According to DFT (r2SCAN), Sr2RuH6 in Fm-3m has a H$_{2}$ release energy of 2.10 eV per molecule and a first-step weight loss due to H$_{2}$ release of 2.14 %.
At the DFT (r2SCAN) level, CrBaNaH$_{6}$ in F-43m, cubic shows a H$_{2}$ release energy of 0.67 eV per molecule and a first-step weight loss due to H$_{2}$ release of 1.38 %.
According to DFT (r2SCAN), LAH in P2$_{1}$/c, monoclinic has a H$_{2}$ release energy of 0.23 eV per molecule and a first-step weight loss due to H$_{2}$ release of 5.31 %.
According to DFT (r2SCAN), Mg2FeH6 in Fm-3m has a H$_{2}$ release energy of 0.96 eV per molecule and a first-step weight loss due to H$_{2}$ release of 5.47 %.
At the DFT (r2SCAN) level, Be$_{5}$LiH$_{11}$ in C222$_{1}$, orthorhombic (species: H2, start: crystal) (remark: the crystal is unstable) shows a H$_{2}$ release energy of 0.21 eV per molecule.
According to DFT (r2SCAN), NaGdIrH6 in F-43m has a H$_{2}$ release energy of 0.27 eV per molecule and a first-step weight loss due to H$_{2}$ release of 0.27 %.
According to DFT (r2SCAN), tetragonal sodium tetrahydroborate in P4$_{2}$/nmc, tetragonal has a H$_{2}$ release energy of 0.96 eV per molecule and a first-step weight loss due to H$_{2}$ release of 5.77 %.